Simulation summary

monoclinic Zn2(BO3)(OH) (space group No. 4), n-type carriers
functional: r²SCAN + SOC
thermopower S with 1e+18 carriers/cm³ at 600 K: -486 μV/K
thermopower S with 1e+19 carriers/cm³ at 600 K: -291 μV/K
thermopower S with 1e+20 carriers/cm³ at 600 K: -119 μV/K

cubic NH4BPO4F (space group No. 198), n-type carriers
functional: HSE06 + SOC
thermopower S with 1e+18 carriers/cm³ at 600 K: -508 μV/K
thermopower S with 1e+19 carriers/cm³ at 600 K: -312 μV/K
thermopower S with 1e+20 carriers/cm³ at 600 K: -136 μV/K

hexagonal Ba3Ti3O6(BO3)2 (space group No. 189), hole transport
functional: r²SCAN + SOC
remark: The holes are so heavy that they may hop rather than move in bands, which the calculation assumes
thermopower S with 1e+18 carriers/cm³ at 600 K: 818 μV/K
thermopower S with 1e+19 carriers/cm³ at 600 K: 619 μV/K
thermopower S with 1e+20 carriers/cm³ at 600 K: 421 μV/K
thermopower S with 1e+21 carriers/cm³ at 600 K: 222 μV/K

half-Heusler LiAlSi, n-type carriers
functional: HSE06 + SOC
thermopower S with 1e+18 carriers/cm³ at 600 K: -324 μV/K
thermopower S with 1e+19 carriers/cm³ at 600 K: -323 μV/K
thermopower S with 1e+20 carriers/cm³ at 600 K: -147 μV/K
thermopower S with 1e+21 carriers/cm³ at 600 K: -50 μV/K